Calculated properties

According to HISS, an N vacancy near the interface of SiO2 on Si3N4 (model 2) (0.0 Å from interface 1 on the amorphous Si3N4 side) (remark: one site in one model; a metastable level in HSE06; the glass itself may hold the carrier; the defect moves or rebonds away from this site; its rebonding leaves an atom further out short of a bond; the same calculation in HSE06 missed its lab check) has an ε(+2/+1) − E_VBM, a-Si3N4 of 0.77 eV.